We ran optB86b-vdW on r2SCAN geometries on germanium impurity atoms dissolved in orthorhombic RhSi (Pnma) (rich limits set by the pure elements or spontaneous vacancies, ignoring other compounds) (remark: the same calculation in r2SCAN missed its lab check) and found that its equilibrium activation energy for diffusion by the Si vacancy mechanism, relative to its most stable site (Rh-rich limit) is 2.43 eV and its equilibrium activation energy for diffusion by the Si vacancy mechanism, relative to its most stable site (Si-rich limit) is 4.00 eV.